At the r²SCAN level, Cs₂Na₁₂S₇ (P3̄) shows a heat of formation of -1.25 eV/atom. According to r²SCAN, BaAu2Sn4 (P42/mnm) has a heat of formation of -0.34 eV/atom. At the r²SCAN level, Sc₃CoBi (P2₁/m) shows a heat of formation of -0.44 eV/atom. According to r²SCAN, MgPt4CuAl2 (R-3m) has a heat of formation of -0.84 eV/atom. According to r²SCAN+U+rVV10, MnSeO₄·5H₂O (P1̄) has a heat of formation of -1.15 eV/atom. At the r²SCAN+rVV10 level, Ag₃SiTe₄ (I4̄2m) shows a heat of formation of -0.05 eV/atom. At the r²SCAN level, La₂Ge₃ (P1̄) shows a heat of formation of -0.86 eV/atom. At the r²SCAN+rVV10 level, Rh₂SeSBr₂ (Cm) shows a heat of formation of -0.57 eV/atom. According to r²SCAN, CdGaAlS₄ (I4̄) has a heat of formation of -1.00 eV/atom. According to r²SCAN, olivine-type NaEuGeO₄ has a heat of formation of -2.41 eV/atom. According to r²SCAN, FeNi5Zn4 (P4/mmm) has a heat of formation of -0.21 eV/atom. According to r²SCAN+rVV10, C₂₄H₂₂Cu₂I₂N₄ (P1̄) has a heat of formation of -0.05 eV/atom. According to r²SCAN+rVV10, Sr₃PdBi₂ (Pnma) has a heat of formation of -1.01 eV/atom. According to r²SCAN, Ta4NbMo5 (P4/mmm) has a heat of formation of -0.18 eV/atom. According to r²SCAN, AuGeS (Pmn2₁) has a heat of formation of -0.13 eV/atom. According to r²SCAN, Sr₂NdCu₂NbO₈ (I4/mcm) has a heat of formation of -2.59 eV/atom. According to r²SCAN+U, SrLa₃Cr₄O₁₂ (Cm) has a heat of formation of -3.06 eV/atom. According to r²SCAN+rVV10, Tl4OTe (P21/m) has a heat of formation of -0.46 eV/atom. According to r²SCAN+U, Zn9Mn3(PO4)8 (P-1) has a heat of formation of -2.28 eV/atom. According to r²SCAN, Sc3As2 (Pnma) has a heat of formation of -1.31 eV/atom. According to r²SCAN, Ga₂₃O₂₇N₅ (P1) has a heat of formation of -1.76 eV/atom. At the r²SCAN level, NiCu4Ga (C2/m) shows a heat of formation of -0.09 eV/atom. At the r²SCAN+rVV10 level, Fr₅AgBi₂ (R3̄m) shows a heat of formation of -0.43 eV/atom. At the r²SCAN+rVV10 level, PbCdOF2 (Cmcm) shows a heat of formation of -2.07 eV/atom. According to r²SCAN, Sc₆MnCo₂ (Immm) has a heat of formation of -0.11 eV/atom. At the r²SCAN+rVV10 level, NaYSnCl6 (P-31c) shows a heat of formation of -2.06 eV/atom. According to r²SCAN, La₂NiIr₃Ga₄ (P4̄m2) has a heat of formation of -0.75 eV/atom. According to r²SCAN, Y₅Ir₄Si₁₀ (P4/mbm) has a heat of formation of -0.95 eV/atom. At the r²SCAN+rVV10 level, PdIr3Se8 (C2/m) shows a heat of formation of -0.34 eV/atom. At the r²SCAN+rVV10 level, K₂CdI₄ (P2₁/m) shows a heat of formation of -1.26 eV/atom. According to r²SCAN+rVV10, NaTlTe₂ (P6̄m2) has a heat of formation of -0.51 eV/atom. At the r²SCAN level, Y₃CuSnSe₇ (P6₃) shows a heat of formation of -1.49 eV/atom.